Computed values

crystal	symmetry	case	theory	remark	result
ScPtCo2	P4/mmm	spins up-down-up-down	LDA	-	electronic density of states near the Fermi level (within about 0.4 eV) 1.427 states/eV per atom; largest single-site spin moment (m_max) 0.502 μ_B; energy relative to the state initialized with parallel spins 11.58 meV per Co atom
Al6N3P2As	Pmm2	under 4 GPa pressure	PBEsol	-	electronic density of states near the Fermi level (within about 0.4 eV) 0.151 states/eV per atom
VTeS	P2/m	no spin	HSE06+D3(BJ)	-	electronic density of states near the Fermi level (within about 0.4 eV) 0.371 states/eV per atom; energy relative to the ferromagnetically initialized configuration 251.5 meV per V atom
Sb7GaP2As6	Pmm2	-	PBEsol	-	electronic density of states near the Fermi level (within about 0.4 eV) 0.391 states/eV per atom
Mg4Nb4FeRu3Ni4	P-43m	-	r²SCAN+rVV10	-	electronic density of states near the Fermi level (within about 0.4 eV) 0.727 states/eV per atom
bismuth diselenide	Ibam	-	r²SCAN+rVV10	-	electronic density of states near the Fermi level (within about 0.4 eV) 0.235 states/eV per atom
VP2O6F2	P-3	-	mBEEF	-	electronic density of states near the Fermi level (within about 0.4 eV) 0.221 states/eV per atom; spin polarization near the Fermi level 100 %; largest single-site spin moment (m_max) 1.124 μ_B
Sn4Si7C	P3m1	-	r²SCAN+SOC	-	electronic density of states near the Fermi level (within about 0.4 eV) 0.118 states/eV per atom
TaW2Mo8	C2/m	-	HSE06	-	electronic density of states near the Fermi level (within about 0.4 eV) 0.388 states/eV per atom
PbSn2HgSe4	Cmmm	-	TM	doubtful	electronic density of states near the Fermi level (within about 0.4 eV) 0.199 states/eV per atom
AgCu2PTe4	P1	-	PBEsol	-	electronic density of states near the Fermi level (within about 0.4 eV) 0.440 states/eV per atom; E − E(I-42m ordering) 45.37 meV per atom
Zr2FeIn3	P63/mmc	-	optB86b-vdW	not the ground state	electronic density of states near the Fermi level (within about 0.4 eV) 1.047 states/eV per atom; spin polarization near the Fermi level -13.67 %